Computed values

## orthorhombic Sr2Ge(001)/λ-LaBO3(100) heterostructure
r²SCAN+rVV10 with HSE06 band edges results
valence band lineup (Sr2Ge measured from LaBO3): 4.46 eV
conduction band lineup (Sr2Ge measured from LaBO3): -1.49 eV

## tetragonal InGaSb2(100) [zincblende (110)]/cubic CdTe(110) heterostructure
r²SCAN+rVV10 with HSE06 band edges results
remark: not checked against measurements
valence band lineup (InGaSb2 measured from CdTe): 0.76 eV
conduction band lineup (InGaSb2 measured from CdTe): -0.42 eV

## cubic GaN(100)/cubic BP(100) heterostructure, fit 2
r²SCAN+rVV10 results
valence band lineup (GaN measured from BP): -1.86 eV

## trigonal GaPO4(0001)/hexagonal BaAgSb(0001) heterostructure
r²SCAN+rVV10 with HSE06 band edges results
valence band lineup (GaPO4 measured from BaAgSb): -5.04 eV
conduction band lineup (GaPO4 measured from BaAgSb): 1.32 eV

## cubic GaAs(100)/tetragonal AlInP2(001) [zincblende (100)] heterostructure, fit 4
r²SCAN+rVV10 with HSE06 band edges results
remark: not checked against measurements
valence band lineup (GaAs measured from AlInP2): 0.73 eV
conduction band lineup (GaAs measured from AlInP2): -0.15 eV
lab value: the interface of GaAs with In0.5Al0.5P: valence band offset 0.62 eV (GaAs's edge is the higher), conduction band offset 0.31 eV (In0.5Al0.5P's edge is the higher)

## Pnma CaTiO3(010) on P63mc GaN(11-20)
r²SCAN+rVV10 with HSE06 band edges results
valence band lineup (CaTiO3 measured from GaN): -1.23 eV
conduction band lineup (CaTiO3 measured from GaN): -0.51 eV

## tetragonal InGaAs2(100) [zincblende (110)]/tetragonal InGaP2(100) [zincblende (110)] heterostructure
r²SCAN+rVV10 with dielectric-dependent hybrid r²SCAN band edges results
remark: not checked against measurements
valence band lineup (InGaAs2 measured from InGaP2): 0.55 eV
conduction band lineup (InGaAs2 measured from InGaP2): -0.76 eV

## cubic GaSb(100)/tetragonal CdSnAs2(100) heterostructure, fit 3
r²SCAN+rVV10 with dielectric-dependent hybrid r²SCAN band edges results
remark: not checked against measurements
valence band lineup (GaSb measured from CdSnAs2): 0.47 eV
conduction band lineup (GaSb measured from CdSnAs2): 0.86 eV

## InSe(0001) (P63/mmc)/tetragonal Sr2ZnN2(110) heterostructure
r²SCAN+rVV10 with HSE06 band edges results
valence band lineup (InSe measured from Sr2ZnN2): -0.90 eV
conduction band lineup (InSe measured from Sr2ZnN2): -1.40 eV

## Pm-3m K3OI(100) on P63mc GaN(11-20)
r²SCAN+rVV10 with HSE06 band edges results
valence band lineup (K3OI measured from GaN): -0.61 eV
conduction band lineup (K3OI measured from GaN): -1.45 eV

## Pnnm InS(101) on C2/m BaBiO3(001)
r²SCAN+rVV10 with HSE06 band edges results
valence band lineup (InS measured from BaBiO3): -0.41 eV
conduction band lineup (InS measured from BaBiO3): 0.89 eV

## antiferroelectric PbZrO3(100)/SiO2(100) (P41212) heterostructure
r²SCAN+rVV10 with HSE06 band edges results
valence band lineup (PbZrO3 measured from SiO2): 3.68 eV
conduction band lineup (PbZrO3 measured from SiO2): -0.34 eV